Relaxed structures from a DFT study of interstitial H near the interface of Si3N4 on Si(111)

They can include metastable forms and reference structures, such as a clean host or a free molecule. Learned potentials proposed many of the starting structures, and made any amorphous part.

A periodic cell (H26N83Si172, net moment 1 μB), relaxed in r2SCAN:
281
Lattice="11.5491 0 0 0 13.3358 0 -0.9832 0.6514 26.3475" pbc="T T T"
Si 7.307 6.392 0.227
Si 11.1 6.702 0.431
Si 1.613 3.429 0.479
Si 3.599 6.952 0.558
Si 5.257 3.609 0.692
Si 1.786 10.206 0.66
Si 3.487 0.223 0.792
Si 11.247 0.383 0.754
Si 5.681 10.271 0.768
Si 9.328 3.446 0.977
Si 9.371 10.328 0.992
Si 7.503 0.218 1.155
Si 1.618 5.732 1.16
Si 11.321 9.016 1.268
Si 5.414 5.774 1.518
Si 9.227 5.776 1.522
Si 3.693 9.127 1.466
Si 1.575 12.427 1.509
Si 3.466 2.418 1.579
Si 7.255 2.513 1.594
Si 5.46 12.469 1.566
Si 11.322 2.499 1.718
Si 7.492 9.236 1.77
Si 9.471 12.514 1.831
Si 1.659 5.741 3.654
Si 11.325 9.059 3.732
Si 3.638 9.1 3.828
Si 3.555 2.445 3.923
Si 7.386 2.466 3.937
Si 5.514 5.797 3.88
Si 9.316 5.781 3.879
Si 1.633 12.442 3.879
Si 5.483 12.465 3.912
Si 11.305 2.445 4.028
Si 7.455 9.126 4.056
Si 9.437 12.453 4.113
Si 1.692 7.948 4.544
Si 3.56 4.68 4.632
Si 11.29 4.7 4.631
Si 3.572 11.317 4.628
Si 5.482 1.344 4.721
Si 7.412 4.672 4.71
Si 5.508 7.997 4.72
Si 9.415 7.993 4.67
Si 11.336 11.255 4.704
Si 7.421 11.383 4.731
Si 1.667 1.311 4.751
Si 9.334 1.367 4.762
Si 1.696 7.945 6.942
Si 3.583 4.643 7.023
Si 11.285 4.658 7.008
Si 9.393 7.97 7.023
Si -0.23 11.306 7.042
Si 3.594 11.312 6.97
Si 1.677 1.31 7.096
Si 5.513 1.333 7.073
Si 9.34 1.332 7.112
Si 7.442 4.656 7.057
Si 5.505 7.986 7.065
Si 7.415 11.363 7.072
Si 1.693 10.177 7.73
Si 9.356 10.212 7.736
Si 1.646 3.552 7.845
Si 3.596 6.841 7.829
Si -0.224 6.86 7.787
Si 7.437 6.875 7.808
Si 5.497 10.224 7.825
Si 3.61 13.508 7.807
Si -0.263 0.215 7.852
Si 7.407 0.228 7.924
Si 9.36 3.545 7.873
Si 5.527 3.555 7.867
Si -0.221 6.835 10.129
Si 1.696 10.198 10.051
Si 9.358 10.199 10.054
Si 3.635 13.484 10.14
Si 1.645 3.542 10.225
Si 3.627 6.803 10.193
Si 7.421 6.849 10.155
Si 5.498 10.209 10.183
Si -0.253 13.572 10.223
Si 5.57 3.535 10.255
Si 9.349 3.505 10.251
Si 7.404 13.524 10.302
Si -0.244 9.096 10.728
Si 3.61 2.38 10.832
Si 9.362 5.761 10.886
Si 3.562 9.043 10.852
Si 7.45 9.084 10.851
Si 1.696 12.412 10.881
Si 9.375 12.388 10.897
Si 1.688 5.768 11.031
Si -0.278 2.462 11.124
Si 5.553 5.742 11.124
Si 5.475 12.383 11.129
Si 7.449 2.383 11.188
Si -0.265 9.083 13.012
Si 3.608 2.353 13.127
Si 9.364 5.812 13.203
Si 3.485 9.049 13.162
Si 7.407 9.086 13.168
Si 9.391 12.347 13.216
Si 1.68 12.452 13.216
Si 1.786 5.805 13.415
Si -0.293 2.577 13.559
Si 5.603 5.735 13.569
Si 5.409 12.321 13.565
Si 7.476 2.318 13.655
Si 9.374 8.053 13.884
Si -0.189 11.253 13.894
Si 1.666 1.363 14.024
Si 5.443 8.089 14.008
Si 7.459 11.25 14.032
Si 3.651 4.475 14.095
Si 1.539 8.061 14.083
Si -0.244 5.035 14.21
Si 3.397 11.125 14.184
Si 9.544 1.067 14.302
Si 5.32 1.214 14.337
Si 7.647 4.658 14.352
H 7.646 11.043 15.501
N 9.694 8.224 15.6
N 5.395 8.69 15.632
N 0.164 11.219 15.632
N 1.95 1.437 15.735
N 3.536 3.857 15.692
H 7.103 2.107 15.787
N -0.533 5.864 15.83
N 1.049 8.425 15.806
N 3.01 10.451 15.825
N 9.859 13.575 15.858
N 8.112 4.791 16.047
H 9.382 9.114 15.982
N 4.78 1.217 16.069
H 6.15 8.348 16.224
Si 3.339 2.22 16.311
Si -0.412 7.608 16.319
Si 1.34 10.101 16.329
H 1.537 0.752 16.373
Si 4.307 9.56 16.634
H -0.274 3.152 16.652
Si 9.74 4.987 16.65
Si -0.572 12.389 16.666
N 7.173 2.211 16.799
N 10.303 3.363 16.844
Si 8.768 13.336 17.189
Si 7.125 3.905 17.256
Si 4.039 4.364 17.277
N 7.048 12.983 17.265
Si 5.95 1.124 17.372
N 5.647 4.574 17.504
H 3.23 7.615 17.508
H 8.21 7.821 17.536
H 3.53 12.407 17.586
H 2.013 5.414 17.656
N 5.228 10.551 17.685
N 9.677 11.88 17.654
N 0.659 13.042 17.744
N 3.661 8.49 17.796
N 3.255 2.845 17.89
N 2.952 5.508 18.027
N 1.007 10.388 18.03
Si 6.623 11.477 18.041
N 10.857 8.136 18.05
H 0.329 0.548 18.211
N 9.606 5.777 18.177
Si 9.673 2.676 18.271
N 9.397 1.007 18.427
Si 9.298 7.402 18.408
N 7.862 10.33 18.527
N 3.234 12.142 18.521
N 8.2 3.572 18.626
Si 1.567 11.922 18.721
H 10.114 5.346 18.942
N 5.142 1.401 19.017
Si 0.105 9.318 19.042
H 0.187 3.465 19.143
Si 9.257 11.185 19.129
Si 4.466 11.133 19.186
Si 4.452 8.352 19.298
Si 3.762 2.512 19.446
N -0.557 2.834 19.415
N 6.144 8.082 19.352
N 5.903 12.039 19.491
H 7.351 1.043 19.552
Si 3.093 5.547 19.736
Si 7.356 9.223 19.676
Si 8.714 0.631 19.939
H 1.642 1.685 19.925
N 8.491 7.749 19.996
N 10.362 10.135 20.002
N 3.729 7.091 20.146
N 4.072 4.117 20.249
Si 7.821 4.141 20.156
Si 5.6 13.556 20.177
N 6.63 5.373 20.27
N 4.146 9.785 20.271
N 8.606 12.294 20.307
N 1.199 8.975 20.357
N 2.45 1.926 20.496
N 1.542 6.079 20.52
Si 6.84 6.977 20.451
N 1.521 11.943 20.455
Si 2.221 7.659 20.824
H 9.088 7.853 20.824
N 9.327 4.476 20.899
Si 10.411 3.107 20.986
N 9.203 1.772 21.154
N 6.803 3.192 21.206
Si 5.522 4.354 21.183
N 7.201 9.901 21.215
N 4.388 12.934 21.277
Si 1.378 10.462 21.38
N 6.593 0.614 21.578
Si 2.786 12.483 21.631
Si 7.744 11.516 21.711
N 0.366 3.881 21.775
Si 10.228 10.085 21.777
Si 0.693 5.543 21.893
Si 7.638 1.923 21.967
Si 3.785 9.617 22.042
N 6.528 7.314 22.121
Si 2.089 1.918 22.211
N 2.759 10.905 22.346
N 2.743 8.229 22.372
Si 9.473 5.001 22.481
N -0.811 6.183 22.499
Si 6.607 8.932 22.546
N 0.161 10.418 22.522
N 9.129 11.142 22.595
Si 5.508 13.104 22.585
N 9.625 8.672 22.736
N 5.19 4.925 22.816
N 2.437 13.637 22.789
N 6.541 11.85 23.022
H 2.634 5.478 23.097
N 5.088 9.512 23.085
N 0.617 1.894 23.197
N 3.348 2.657 23.24
N 8.088 5.462 23.242
N 1.708 5.864 23.279
Si 6.472 6.02 23.314
N 9.978 3.589 23.39
Si 0.126 3.503 23.482
Si 10.492 7.451 23.627
N 7.835 1.88 23.665
Si 1.982 7.53 23.771
Si 8.918 9.888 23.777
Si 3.317 1.048 24.039
Si 4.401 3.824 23.982
N 4.984 13.884 24.023
N 0.428 8.188 24.132
N 7.309 9.486 24.073
Si 5.968 10.608 24.093
Si 0.198 9.93 24.183
Si 6.377 1.516 24.56
Si 9.151 2.645 24.577
Si 0.607 1.701 24.907
N 5.619 2.976 24.86
Si 8.364 5.635 24.932
N 10.173 10.151 24.904
H 3.906 7.997 24.966
H 2.029 11.192 24.964
N 6.698 6.229 25.058
N 9.657 6.855 25.092
N 0.652 3.486 25.159
H 6.29 3.666 25.196
N 2.964 7.672 25.168
H 3.315 5.519 25.291
N 1.135 10.829 25.27
H 10.125 11.089 25.286
H 5.046 12.229 25.255
N 2.181 0.99 25.396
N 10.372 1.462 25.357
N 3.867 4.672 25.366
N 5.123 11.223 25.426
N 8.574 4.007 25.58
H 7.676 13.316 25.627
N 7.081 0.762 25.872
H 8.09 11.254 25.895
H 6.104 8.466 26.184

A periodic cell (H26N83Si172, charge +1), relaxed in r2SCAN:
281
Lattice="11.5491 0 0 0 13.3358 0 -0.9832 0.6514 26.3475" pbc="T T T"
Si 11.423 6.834 0.282
Si 7.402 6.552 0.413
Si 1.63 3.377 0.48
Si 3.662 6.944 0.557
Si 1.826 10.223 0.637
Si 11.235 0.313 0.725
Si 5.281 3.608 0.691
Si 5.695 10.216 0.705
Si 3.507 0.197 0.767
Si 9.326 10.252 0.908
Si 9.342 3.32 1
Si 7.499 0.174 1.143
Si 1.734 5.667 1.17
Si 11.354 9.071 1.251
H 10.446 6.227 1.41
Si 7.488 8.872 1.391
Si 5.46 5.761 1.538
Si 3.698 9.11 1.457
Si 1.591 12.418 1.498
Si 3.5 2.389 1.577
Si 7.24 2.463 1.62
Si 5.472 12.409 1.55
Si 11.346 2.41 1.726
Si 9.042 5.513 1.726
Si 9.446 12.426 1.808
Si 1.663 5.698 3.666
Si 11.333 9.01 3.714
Si 7.445 8.984 3.796
Si 3.639 9.057 3.816
Si 3.557 2.387 3.92
Si 5.502 5.749 3.904
Si 1.632 12.394 3.869
Si 5.484 12.409 3.89
Si 7.38 2.41 3.959
Si 11.303 2.373 4.034
Si 9.307 5.695 4.027
Si 9.426 12.386 4.086
Si 1.697 7.908 4.538
Si 3.554 4.617 4.638
Si 9.393 7.959 4.623
Si 3.572 11.272 4.617
Si 7.419 11.25 4.606
Si 5.478 1.282 4.724
Si 11.312 4.62 4.654
Si 5.522 7.957 4.683
Si 11.332 11.207 4.689
Si 1.671 1.254 4.754
Si 9.327 1.299 4.759
Si 7.372 4.601 4.77
Si 1.693 7.908 6.934
Si -0.259 4.608 7.024
Si 3.581 4.601 7.028
Si 9.379 7.942 6.99
Si 5.514 7.956 7.036
Si -0.233 11.265 7.029
Si 3.591 11.273 6.961
Si 7.411 11.275 6.981
Si 1.677 1.269 7.098
Si 5.508 1.284 7.071
Si 9.335 1.279 7.106
Si 7.425 4.608 7.101
Si 1.69 10.141 7.722
Si 9.351 10.174 7.718
Si -0.236 6.826 7.761
Si 3.601 6.809 7.806
Si 7.433 6.843 7.801
Si 5.496 10.185 7.807
Si -0.265 13.508 7.847
Si 3.607 13.466 7.809
Si 1.649 3.508 7.855
Si 5.513 3.503 7.884
Si 9.356 3.494 7.875
Si 7.402 13.485 7.875
Si 1.69 10.174 10.045
Si 9.35 10.175 10.041
Si -0.233 6.814 10.11
Si 7.416 6.83 10.149
Si 3.629 13.458 10.141
Si 1.642 3.516 10.231
Si 3.625 6.783 10.175
Si 5.495 10.186 10.17
Si -0.257 13.545 10.218
Si 5.559 3.505 10.265
Si 9.345 3.474 10.25
Si 7.398 13.48 10.269
Si -0.253 9.073 10.716
Si 3.602 2.353 10.84
Si 3.558 9.021 10.841
Si 7.444 9.064 10.846
Si 9.355 5.736 10.874
Si 1.69 12.389 10.88
Si 9.37 12.362 10.887
Si 1.682 5.752 11.012
Si -0.281 2.437 11.122
Si 5.546 5.722 11.113
Si 5.472 12.357 11.123
Si 7.442 2.345 11.171
Si -0.276 9.078 13.003
Si 3.599 2.348 13.133
Si 9.355 5.806 13.192
Si 3.478 9.046 13.153
Si 7.397 9.082 13.164
Si 9.381 12.342 13.209
Si 1.672 12.45 13.216
Si 1.777 5.806 13.4
Si 7.467 2.307 13.647
Si -0.298 2.571 13.554
Si 5.592 5.734 13.558
Si 5.403 12.317 13.563
Si 9.364 8.048 13.876
Si -0.199 11.251 13.886
Si 1.66 1.363 14.032
Si 5.434 8.089 14.005
Si 7.452 11.246 14.03
Si 3.64 4.479 14.087
Si 1.53 8.062 14.075
Si -0.251 5.035 14.198
Si 3.389 11.123 14.175
Si 9.535 1.067 14.289
Si 5.311 1.212 14.337
Si 7.633 4.659 14.339
H 7.64 11.039 15.5
N 9.681 8.226 15.594
N 5.384 8.69 15.63
N 0.151 11.221 15.625
N 1.944 1.453 15.742
N 3.525 3.879 15.692
H 7.094 2.15 15.788
N -0.542 5.873 15.814
N 1.04 8.431 15.799
N 3.002 10.455 15.817
N 9.852 13.585 15.849
N 8.087 4.818 16.037
H 9.369 9.118 15.968
N 4.771 1.232 16.07
H 6.136 8.342 16.223
Si 3.333 2.241 16.314
Si -0.422 7.616 16.31
Si 1.331 10.107 16.322
H 1.531 0.772 16.384
H -0.306 3.168 16.64
Si 9.718 5.01 16.627
Si 4.302 9.57 16.628
Si -0.58 12.4 16.652
N 7.153 2.253 16.8
N 10.269 3.384 16.825
Si 8.767 13.359 17.186
Si 7.099 3.945 17.258
Si 4.022 4.397 17.276
N 7.044 13.013 17.261
Si 5.943 1.153 17.368
N 5.627 4.621 17.513
H 3.222 7.632 17.511
H 8.184 7.846 17.53
H 3.521 12.437 17.578
H 1.99 5.437 17.674
N 5.221 10.571 17.676
N 9.673 11.906 17.655
N 0.651 13.057 17.729
N 3.655 8.507 17.797
N 3.251 2.874 17.894
N 2.931 5.531 18.041
N 10.844 8.155 18.046
N 0.999 10.402 18.023
Si 6.615 11.505 18.029
H 0.314 0.561 18.195
N 9.59 5.801 18.157
Si 9.642 2.716 18.261
N 9.39 1.042 18.42
Si 9.28 7.426 18.393
N 7.854 10.36 18.524
N 3.224 12.165 18.511
N 8.172 3.61 18.635
Si 1.558 11.941 18.707
H 10.168 5.397 18.886
N 5.137 1.435 19.015
Si 0.092 9.338 19.034
H 0.171 3.507 19.119
Si 9.249 11.214 19.126
Si 4.457 11.157 19.172
Si 4.437 8.376 19.302
Si 3.762 2.55 19.45
N -0.591 2.903 19.402
N 6.13 8.116 19.367
H 7.345 1.077 19.546
N 5.893 12.066 19.481
Si 3.079 5.573 19.748
Si 7.348 9.255 19.672
Si 8.707 0.669 19.932
H 1.645 1.701 19.918
N 8.481 7.776 19.989
N 10.349 10.159 20.002
Si 7.793 4.179 20.165
N 3.713 7.121 20.159
Si 5.591 13.585 20.165
N 4.062 4.154 20.276
N 6.608 5.414 20.286
N 4.13 9.814 20.266
N 8.603 12.33 20.302
N 1.186 8.999 20.353
N 1.51 11.97 20.444
N 2.441 1.969 20.492
N 1.523 6.106 20.536
Si 6.835 7.014 20.46
Si 2.201 7.686 20.829
H 9.09 7.876 20.808
N 9.284 4.518 20.936
Si 10.386 3.162 20.971
N 9.189 1.817 21.149
N 6.779 3.237 21.229
Si 5.509 4.408 21.215
N 7.207 9.938 21.212
N 4.378 12.966 21.267
Si 1.369 10.489 21.366
N 6.585 0.65 21.567
Si 2.776 12.512 21.617
Si 7.743 11.559 21.7
N 0.329 3.914 21.783
Si 10.214 10.114 21.773
Si 0.663 5.573 21.901
Si 7.624 1.961 21.962
Si 3.771 9.648 22.033
N 6.539 7.358 22.137
Si 2.078 1.95 22.202
N 2.746 10.936 22.339
N 2.716 8.261 22.382
Si 9.433 5.035 22.522
N 10.707 6.216 22.514
Si 6.608 8.979 22.541
N 0.154 10.427 22.513
N 9.125 11.182 22.593
Si 5.498 13.142 22.569
N 9.605 8.709 22.756
N 2.43 13.67 22.774
N 5.195 4.99 22.865
N 6.534 11.891 23.005
H 2.591 5.481 23.13
N 5.081 9.543 23.069
N 0.6 1.914 23.184
N 3.336 2.694 23.244
N 8.066 5.519 23.327
N 1.671 5.887 23.298
N 9.961 3.639 23.435
Si 6.461 6.118 23.374
Si 0.105 3.52 23.484
Si 10.474 7.487 23.625
N 7.82 1.916 23.664
Si 1.971 7.548 23.779
Si 8.906 9.943 23.785
Si 3.309 1.076 24.024
Si 4.396 3.856 23.993
N 4.974 13.913 24.013
N 7.293 9.538 24.082
Si 5.946 10.657 24.065
N 0.41 8.211 24.179
Si 0.199 9.967 24.172
Si 6.365 1.537 24.555
Si 9.129 2.673 24.585
Si 0.596 1.7 24.89
N 5.605 2.993 24.875
H 3.904 8.033 24.929
N 10.18 10.198 24.899
H 2.044 11.221 24.928
Si 8.35 5.703 25.006
N 6.735 6.463 25.147
N 9.687 6.888 25.14
N 0.652 3.479 25.158
H 6.288 3.671 25.209
N 2.982 7.671 25.161
N 1.155 10.854 25.248
H 4.948 12.263 25.21
N 10.355 1.469 25.349
H 3.373 5.578 25.309
H 10.142 11.137 25.279
N 2.173 0.989 25.381
N 3.874 4.699 25.383
N 5.06 11.26 25.372
N 8.537 4.044 25.608
H 7.693 13.35 25.593
H 8.14 11.297 25.823
N 7.086 0.779 25.86

A periodic cell (H26N83Si172, charge +1), relaxed in r2SCAN:
281
Lattice="11.5491 0 0 0 13.3358 0 -0.9832 0.6514 26.3475" pbc="T T T"
Si 1.618 3.382 0.496
Si 7.425 6.508 0.453
Si 11.151 6.659 0.496
Si 3.622 6.925 0.571
Si 11.227 0.316 0.738
Si 5.28 3.599 0.704
Si 1.792 10.193 0.689
Si 5.696 10.213 0.724
Si 3.501 0.189 0.777
Si 9.347 3.388 1.002
Si 9.329 10.232 0.993
Si 7.496 0.186 1.15
Si 1.66 5.681 1.189
Si 7.472 8.847 1.407
Si 11.342 8.994 1.428
Si 5.445 5.759 1.533
Si 3.695 9.098 1.46
Si 1.578 12.408 1.506
Si 3.491 2.384 1.579
Si 7.263 2.48 1.611
Si 9.313 5.665 1.603
Si 5.472 12.41 1.556
Si 11.328 2.416 1.725
Si 9.44 12.434 1.819
Si 1.675 5.689 3.677
Si 7.445 8.986 3.809
Si 11.332 9.013 3.832
Si 3.641 9.06 3.823
Si 3.562 2.391 3.923
Si 7.389 2.423 3.949
Si 9.355 5.711 3.942
Si 5.515 5.751 3.895
Si 1.639 12.401 3.878
Si 5.489 12.415 3.896
Si 11.309 2.383 4.033
Si 9.424 12.399 4.097
Si 3.572 4.621 4.642
Si 1.717 7.894 4.565
Si 9.38 7.94 4.649
Si 3.578 11.276 4.623
Si 7.422 11.252 4.614
Si 5.488 1.291 4.72
Si 7.418 4.627 4.722
Si 11.321 4.629 4.662
Si 5.523 7.955 4.689
Si 11.336 11.236 4.714
Si 1.674 1.263 4.756
Si 9.331 1.313 4.761
Si -0.252 4.609 7.027
Si 3.592 4.602 7.029
Si 1.703 7.907 6.955
Si 9.379 7.94 7.009
Si 5.518 7.957 7.04
Si -0.23 11.274 7.05
Si 3.596 11.278 6.966
Si 7.415 11.279 6.987
Si 1.683 1.273 7.1
Si 5.516 1.29 7.067
Si 9.34 1.286 7.107
Si 7.445 4.619 7.065
Si 1.696 10.145 7.729
Si 9.353 10.176 7.723
Si -0.231 6.824 7.77
Si 3.611 6.806 7.817
Si 7.435 6.841 7.806
Si 5.501 10.187 7.809
Si 3.614 13.472 7.808
Si 1.658 3.512 7.856
Si 5.533 3.513 7.868
Si 9.361 3.501 7.873
Si -0.26 13.519 7.854
Si 7.407 13.491 7.875
Si 1.695 10.177 10.05
Si 9.353 10.177 10.044
Si -0.227 6.814 10.115
Si 3.636 13.462 10.14
Si 1.65 3.517 10.231
Si 9.349 3.477 10.248
Si 3.633 6.782 10.182
Si 7.418 6.828 10.152
Si 5.5 10.188 10.171
Si -0.253 13.55 10.222
Si 5.572 3.509 10.254
Si 7.402 13.483 10.268
Si -0.249 9.074 10.716
Si 3.614 2.358 10.835
Si 3.563 9.022 10.841
Si 7.447 9.064 10.846
Si 9.359 5.737 10.876
Si 1.696 12.394 10.879
Si 9.373 12.364 10.886
Si 1.688 5.752 11.015
Si -0.276 2.442 11.121
Si 5.553 5.72 11.118
Si 5.477 12.36 11.122
Si 7.448 2.348 11.169
Si -0.273 9.077 13.001
Si 3.607 2.35 13.13
Si 9.358 5.804 13.193
Si 3.483 9.045 13.152
Si 7.401 9.081 13.164
Si 9.383 12.343 13.206
Si 1.676 12.452 13.213
Si 1.782 5.803 13.402
Si 7.47 2.308 13.645
Si -0.294 2.573 13.552
Si 5.598 5.732 13.561
Si 5.407 12.317 13.561
Si 9.367 8.046 13.874
Si -0.196 11.251 13.879
Si 1.665 1.365 14.027
Si 5.438 8.086 14.004
Si 7.455 11.245 14.03
Si 3.646 4.478 14.09
Si 1.535 8.06 14.071
Si -0.247 5.033 14.198
Si 3.393 11.123 14.171
Si 9.537 1.069 14.283
Si 5.315 1.212 14.337
Si 7.638 4.657 14.341
H 7.643 11.039 15.5
N 9.683 8.223 15.593
N 5.386 8.687 15.63
N 0.152 11.22 15.621
N 1.947 1.455 15.738
N 3.531 3.876 15.695
H 7.096 2.145 15.789
N -0.538 5.87 15.816
N 1.043 8.429 15.796
N 3.005 10.456 15.814
N 9.852 13.589 15.845
N 8.094 4.811 16.04
H 9.377 9.118 15.964
N 4.773 1.229 16.071
H 6.137 8.339 16.223
Si 3.336 2.239 16.314
Si -0.418 7.612 16.304
Si 1.334 10.107 16.313
H 1.533 0.771 16.376
H -0.297 3.165 16.644
Si 9.725 5.006 16.63
Si 4.302 9.568 16.623
Si -0.581 12.401 16.642
N 7.159 2.245 16.802
N 10.281 3.383 16.836
Si 8.767 13.363 17.181
Si 7.107 3.938 17.261
Si 4.029 4.391 17.279
N 7.045 13.01 17.264
Si 5.944 1.15 17.369
N 5.634 4.612 17.519
H 3.221 7.63 17.505
H 8.185 7.845 17.528
N 9.673 11.905 17.645
H 3.53 12.434 17.567
H 1.996 5.429 17.67
N 5.222 10.566 17.674
N 0.65 13.057 17.719
N 3.653 8.506 17.792
N 3.254 2.868 17.896
N 2.936 5.525 18.041
N 10.846 8.151 18.041
N 1.006 10.402 18.017
Si 6.616 11.5 18.026
H 0.318 0.563 18.186
N 9.591 5.797 18.16
Si 9.652 2.712 18.269
N 9.396 1.038 18.42
Si 9.282 7.422 18.389
N 7.854 10.353 18.521
N 3.23 12.167 18.501
N 8.179 3.602 18.639
Si 1.563 11.945 18.691
H 10.155 5.389 18.898
N 5.14 1.429 19.019
Si 0.097 9.334 19.019
H 0.169 3.509 19.137
Si 9.248 11.213 19.112
Si 4.457 11.154 19.166
Si 4.434 8.372 19.296
N -0.585 2.894 19.416
N 6.127 8.109 19.364
H 7.346 1.071 19.544
Si 3.762 2.543 19.453
N 5.896 12.056 19.484
Si 3.081 5.567 19.748
Si 7.347 9.246 19.666
Si 8.709 0.666 19.929
H 1.633 1.732 19.919
N 8.477 7.771 19.986
N 10.353 10.159 19.985
Si 7.796 4.167 20.169
N 3.709 7.118 20.154
Si 5.596 13.577 20.166
N 4.063 4.149 20.279
N 6.611 5.402 20.289
N 4.124 9.812 20.262
N 8.607 12.324 20.294
N 1.18 8.999 20.353
N 1.515 11.979 20.428
N 2.441 1.958 20.496
N 1.522 6.101 20.536
Si 6.829 7.002 20.456
Si 2.199 7.68 20.826
H 9.086 7.865 20.806
N 9.288 4.512 20.938
Si 10.387 3.153 20.987
N 9.19 1.806 21.152
N 6.779 3.222 21.232
Si 5.51 4.398 21.221
N 7.195 9.935 21.207
Si 1.37 10.502 21.336
N 4.382 12.962 21.269
N 6.601 0.625 21.568
Si 2.775 12.52 21.613
Si 10.221 10.109 21.739
Si 7.723 11.568 21.681
N 0.342 3.903 21.79
Si 0.671 5.563 21.905
Si 7.628 1.95 21.969
Si 3.756 9.649 22.024
N 6.517 7.35 22.13
Si 2.073 1.951 22.209
N 2.731 10.937 22.333
N 2.72 8.258 22.375
Si 9.43 5.031 22.524
N -0.833 6.202 22.523
Si 6.563 8.97 22.519
N 0.146 10.47 22.491
N 9.12 11.168 22.572
Si 5.498 13.136 22.575
N 9.627 8.693 22.724
N 2.428 13.667 22.777
N 5.192 4.982 22.868
N 6.535 11.88 23.009
H 2.6 5.474 23.137
N 5.059 9.552 23.067
N 0.597 1.906 23.194
N 3.335 2.689 23.248
N 8.064 5.528 23.32
N 1.681 5.886 23.297
N 9.956 3.623 23.421
Si 6.456 6.112 23.383
Si 0.101 3.512 23.493
Si 10.49 7.47 23.638
N 7.822 1.903 23.669
Si 8.844 9.894 23.676
Si 1.987 7.541 23.776
Si 3.306 1.073 24.03
Si 4.396 3.85 24.001
N 4.974 13.909 24.013
N 0.426 8.232 24.134
N 7.272 9.509 24.069
Si 0.29 9.961 24.107
Si 5.934 10.651 24.068
Si 6.367 1.531 24.562
Si 9.126 2.675 24.592
N 10.162 10.245 24.822
Si 0.593 1.7 24.902
N 5.61 2.988 24.874
Si 8.351 5.716 25.005
H 3.911 7.984 24.967
H 1.982 11.301 24.996
N 6.729 6.459 25.15
N 9.682 6.913 25.132
H 10.117 11.219 25.12
N 0.644 3.479 25.165
H 6.291 3.667 25.214
N 2.967 7.671 25.173
H 4.977 12.26 25.231
H 3.34 5.547 25.323
N 1.11 10.862 25.27
N 2.17 0.981 25.386
N 10.352 1.461 25.354
N 3.872 4.687 25.39
N 5.072 11.253 25.384
N 8.543 4.05 25.599
H 7.685 13.332 25.605
H 10.086 9.692 25.688
N 7.078 0.764 25.864
H 8.209 11.216 25.882
